First-principles data

Formula, Symmetry, Method, Result
CuVO3, R3c, r2SCAN+U, shear modulus 36 GPa; elastic modulus (E) 100 GPa
TiW2Re, F-43m, r2SCAN, incompressibility 285 GPa
LiAl2PS2, Cmc21, Boltzmann equation in r2SCAN, ratio of coherence conductivity κc to total lattice thermal conductivity κL at 300 K (BTE with the r2SCAN functional) 0.52 %; ratio of maximum to minimum directional lattice thermal conductivity at 300 K from the Boltzmann transport equation with the r2SCAN functional 3.79; minimum over directions of the lattice thermal conductivity κl at 300 K from r2SCAN Boltzmann transport 11.17 W/mK; mean fractional phonon linewidth at T = 300 K from r²SCAN Boltzmann transport calculations 0.70 %; isotropic average of the lattice thermal conductivity at 300 K at the r2SCAN level 27.2 W/mK
Hf2B3, Cmcm, r2SCAN+rVV10, "signed spin polarisation of the current (majority +, minority −) 0.00 %; √⟨v_F²⟩ 6.03 10⁵ m/s; minimum plasma energy ħω_p over all directions 3.81 eV; ρ × λ 16.8 10⁻¹⁶ Ω m²; product of bulk resistivity and mean free path along the most favourable axis 11.6 10⁻¹⁶ Ω m²; ρ0λ along the worst transport axis 22.5 10⁻¹⁶ Ω m²"